{"formula": "(3-aminopropyl)triethoxysilane adsorbed on α-cristobalite SiO2(101) with 2.4 OSiMe3 and 2.4 OH per nm²", "case": "coverage 0.61 per nm², intact", "xc": "rev-vdW-DF2//r²SCAN+rVV10", "remark": "not checked against measurements; one of several forms of this termination", "adsorption energy (negative if bound) [eV]": -1.32}
{"formula": "NH2/NH-terminated β-Si3N4(0001) (6.0 and 6.0 nm⁻², respectively)", "case": "etch step (*N)2SiF2 + NH3(g) → (*N)SiF2(NH2) + *NH (NH3 breaking the Si-N back bond; once the site has reacted with 1 HF; the site also has a dative bond to *NH2), in-plane supercell area: 1.50 nm2", "xc": "RPBE//r²SCAN+rVV10", "remark": "not checked against measurements", "adsorption energy before reaction (negative if bound) [eV]": -0.10}
{"formula": "AlRu", "sg": "Pm-3m", "case": "Ni diffusion via vacancies, substitutional on the Ru site, paired with V_Ru", "xc": "r²SCAN", "remark": "not checked against measurements", "solute-vacancy binding energy (positive if they attract) [eV]": 0.10}
{"formula": "[In(H2O)6]³⁺ + H2PO2⁻ ⇌ [In(H2PO2)(H2O)5]²⁺ + H2O in water", "case": "ligand, in any protonation state: hypophosphite", "xc": "ωB97M-V/C-PCM//B3LYP-D4 with no outer waters", "remark": "the same calculation in ωB97M-V/SMD missed its lab check", "log10 of the binding constant at 25 °C": 19.4}
{"formula": "silicon (001) (clean, 2x1 reconstruction)", "case": "band of the rock of CH3 bonded to Si (mixed with the twist of SiH2 bonded to C and Ge; the higher in wavenumber of 2 such; one mode per cell) at the reacting site after the step SiH3CH3(g) → SiH2CH3* + H* (at neighbouring atoms of two dimers in one row (bare Si and bare Ge)), slab model with a cell area of 2.4 nm²", "xc": "rev-vdW-DF2", "remark": "the product may have lower forms", "harmonic wavenumber [cm-1]": 864}
{"formula": "the gas-phase dissociative electron attachment e⁻ + SiF(OH)2 → SiF(OH) + OH⁻", "xc": "ωB97M-V//ωB97X-D3(BJ)", "remark": "not checked against measurements", "thermochemical threshold energy at 0 K [eV]": 1.48}
{"formula": "Al3Sc", "sg": "Pm-3m", "case": "free-standing 0.71 nm thick (111) film, 3 atomic layers, with 3.5 O atoms/nm² adsorbed in an ordered layer on the top face", "xc": "r²SCAN", "relaxed interlayer spacing (layers 1 and 2 from the top) [Å]": 2.456, "relaxed interlayer spacing (layers 2 and 3 from the top) [Å]": 2.431}
{"formula": "short-circuited IrAl/PbTiO3/IrAl (001) heterostructure with Ir-terminated IrAl and with PbTiO3 in the tetragonal P4mm phase", "case": "16 cation planes thick, ending in TiO2 below and PbO above, CsCl-type IrAl strained to fit the film, abrupt single-domain model, polarized away from the top interface, planes counted from the interface that the polarization points away from", "xc": "r²SCAN+rVV10", "remark": "not checked against measurements; the electrode is strained by up to 8.3%", "density of states at the Fermi level in cation plane 1 [per eV per cation]": 0.22, "density of states at the Fermi level in cation plane 2 [per eV per cation]": 0.072, "density of states at the Fermi level in cation plane 3 [per eV per cation]": 0.0089, "density of states at the Fermi level in cation plane 4 [per eV per cation]": 0.0036, "density of states at the Fermi level in cation plane 5 [per eV per cation]": 0.00048, "density of states at the Fermi level in cation plane 6 [per eV per cation]": 0.00026}
{"formula": "hydroxylated monoclinic ZrO2 (-111) facet with 4.5 μ-OH groups per nm²", "case": "Si atom (in C3H9Si; bonded to 3 C, and to O of the surface) of the adsorbed product of the step O-H* + SiMe3(NMe2) → O-SiMe3* + HNMe2, adsorbate coverage of 0.75 per nm²", "xc": "r²SCAN ΔSCF on r²SCAN+rVV10 geometries", "remark": "not checked against measurements; the product may have lower forms", "core-level Si 2p3/2 binding-energy shift (relative to Si bonded to N and 3 C in gaseous SiMe3(NMe2)) [eV]": -0.40, "initial-state part of the Si 2p3/2 shift (relative to Si bonded to N and 3 C in gaseous SiMe3(NMe2)) [eV]": 0.58, "final-state (screening) part of the Si 2p3/2 shift (relative to Si bonded to N and 3 C in gaseous SiMe3(NMe2)) [eV]": -0.98}
{"formula": "oxygen vacancy in W(110)/a-Al2O3/W(110) stack", "case": "in amorphous Al2O3, 7.2 Å from the outermost electrode layer at interface 1, site with 3 Al nearest neighbours, areal density 8.8×10¹³ cm⁻²", "xc": "LAK", "remark": "one site in one model; unstable Bader basins", "number of Bader electrons that the electrode gains from the defect": -0.03}
{"formula": "diamond-cubic Si (Fd-3m) with 3.12% of its atoms replaced by Sn (1.5×10²¹ cm⁻³)", "case": "non-SOC calculation, ordered array of neutral impurities, host at its undoped r2SCAN lattice constants", "xc": "TASK on r²SCAN geometries", "remark": "not checked against measurements", "dopant scattering potential for electrons (rms matrix element times cell volume, between states 1.15 Å⁻¹ apart and 0.13 eV from the band edge) [eV Å³]": 19}
{"formula": "single F-for-O substitution in an amorphous oxide with cation composition In:Ga:Zn = 1:3:6", "case": "parent site O, CN = 4: Ga (1.83 Å), Zn (1.94, 1.94, 2.40 Å)", "xc": "HISS", "remark": "a learned potential made the glass; not checked against measurements; one site in one model", "transition level below conduction band (+1/-1) [eV]": -0.26}
{"formula": "amorphous TiO2 with 4.1×10¹⁴ OH/cm²", "case": "(cyclopentadienyl)tris(dimethylamido)hafnium adsorbed, 1.46 nm² periodic slab model", "xc": "transition-state theory on optB88-vdW//r²SCAN+rVV10", "remark": "not checked against measurements; one patch of a glass that a learned potential made; the adsorbed molecule has a nearly broken bond", "Arrhenius activation energy of molecular desorption (250 °C) [eV]": 1.69, "log10 of the rate constant of molecular desorption in s⁻¹ (150 °C)": 1.9, "log10 of the rate constant of molecular desorption in s⁻¹ (250 °C)": 5.8, "log10 of the rate constant of molecular desorption in s⁻¹ (350 °C)": 8.4, "log10 of the rate constant of molecular desorption in s⁻¹ (450 °C)": 10.2}
{"formula": "gas-phase reaction PH2(OiPr) → PH2 + OiPr", "xc": "ωB97M-V//PBE0-D3(BJ)", "remark": "not checked against measurements", "bond dissociation enthalpy at 298 K [kJ/mol]": 337.9, "Gibbs energy of reaction at 298 K and 1 bar [kJ/mol]": 288, "Gibbs energy of reaction at 500 K and 1 bar [kJ/mol]": 253, "Gibbs energy of reaction at 700 K and 1 bar [kJ/mol]": 219}
{"formula": "P-doped Si3Ge (P-4m2, 6.25% of Ge sites substituted, 7.5×10²⁰ cm⁻³)", "case": "neutral dopants arranged periodically in an ordered alloy, fixed undoped r2SCAN cell, without spin-orbit interaction", "xc": "r²SCAN", "remark": "not checked against measurements", "number of free electrons per dopant": 1}
{"formula": "a-Si:H (10% H, H12Si108 cell)", "case": "one Ne atom, at rest in the deepest energy well of a single cell, centered 2.24 Å from the closest atom of the undisturbed matrix, with a closest contact of 2.36 Å between Ne and H", "xc": "r²SCAN+rVV10", "remark": "a learned potential made the glass", "harmonic wavenumber of the guest with the glass held still (highest mode) [cm-1]": 140, "harmonic wavenumber of the guest with the glass held still (2nd highest mode) [cm-1]": 70, "harmonic wavenumber of the guest with the glass held still (3rd highest mode) [cm-1]": 60}
{"formula": "the reaction Mo(NH2)Cl5* → Mo(NH2)Cl4* + Cl* on Mo/N-terminated β-Mo2N(001)", "xc": "harmonic transition-state theory on optB88-vdW//rev-vdW-DF2", "remark": "the same calculation in rev-vdW-DF2 missed its lab check on barriers", "log10 of the forward rate constant in s⁻¹ (200 °C)": 10.9, "log10 of the forward rate constant in s⁻¹ (300 °C)": 11.3, "log10 of the forward rate constant in s⁻¹ (400 °C)": 11.6, "log10 of the backward rate constant in s⁻¹ (300 °C, per site at unit coverages)": -14.1}
{"formula": "gaseous AsOF2⁻", "case": "singlet, anion of: difluorooxoarsenic", "xc": "ωB97X-D3(BJ)", "harmonic wavenumber (mode 1 of 6 in ascending order) [cm-1]": 238, "harmonic wavenumber (mode 2 of 6 in ascending order) [cm-1]": 271, "harmonic wavenumber (mode 3 of 6 in ascending order) [cm-1]": 341, "harmonic wavenumber (mode 4 of 6 in ascending order) [cm-1]": 522, "harmonic wavenumber (mode 5 of 6 in ascending order) [cm-1]": 563, "harmonic wavenumber (mode 6 of 6 in ascending order) [cm-1]": 979}
{"formula": "pristine bixbyite In2O3(111) surface", "case": "ligand transfer O* + SF4 → O-SF3* + F*, which hands F to a top In atom (originally bonded to 5 O), in-plane supercell area: 1.78 nm2", "xc": "ωB97M-V//r²SCAN+rVV10", "remark": "not checked against measurements; a lower path may exist; other bonds change too; the ligand ends on another atom", "reverse barrier [eV]": 1.98}
{"formula": "GeSi3", "sg": "P-4m2", "case": "Ba on the Ge site, alloy with ordered site occupancies", "xc": "DD-RSH-CAM", "distance from the Ba atom to its nearest neighbour, Si (charge 0) [Å]": 3.02, "displacement of the Ba atom from the lattice site (charge 0) [Å]": 1.13, "distance from the Ba atom to its nearest neighbour, Si (charge -1) [Å]": 3.06, "displacement of the Ba atom from the lattice site (charge -1) [Å]": 1.09, "distance from the Ba atom to its nearest neighbour, Si (charge -2) [Å]": 3.09, "displacement of the Ba atom from the lattice site (charge -2) [Å]": 1.08}
{"formula": "the reaction MoO(C6H6)* → MoO* + C6H6* on Mo(110)", "xc": "rev-vdW-DF2", "remark": "the saddle has no imaginary mode on a rigid slab", "Mo-C distance in the transition state (breaking bond) [Å]": 2.65, "net Bader charge on the adsorbate in the transition state [e]": -1.82, "zero-point correction to the forward barrier [eV]": -0.02}
{"formula": "CuNi2Ti", "sg": "Pmmn", "case": "at the r2SCAN equilibrium geometry, lattice constants ordered a < c < b", "xc": "LAK", "ballistic conductance per area (across the (111) plane) [×10¹⁵ S/m²]": 0.625}
{"formula": "amorphous oxide with a metal composition of In:Ga:Zn = 4:1:1", "case": "In atom (neighbours O at 2.05, 2.10, 2.12, 2.14 and 2.18 Å; nearest metal Zn at 2.99 Å; 2.8 Å from the defect) at interstitial H (charge 0; as H on metal; nearest metals Zn at 2.0 Å, In at 2.2 Å, Zn at 2.6 Å, In at 2.8 Å and In at 3.1 Å)", "xc": "r²SCAN", "remark": "a learned potential made the glass; the structure isn't a minimum in HSE06; this form is never the stable one in HSE06", "net s spin on the atom (in its PAW sphere) [electrons]": -0.002, "net p spin on the atom (in its PAW sphere) [electrons]": -0.003, "net d spin on the atom (in its PAW sphere) [electrons]": -0.001}
{"formula": "Zn-doped wurtzite GaN with 12.5% cation substitution and compensating N vacancies on 4.17% of N sites", "case": "fully relaxed, one Ga42Zn6N46 SQS, lowest unconstrained polarization switching pathway found for 48 f.u.", "xc": "r²SCAN+rVV10", "remark": "not checked against measurements", "switching barrier [meV per formula unit]": 104.6}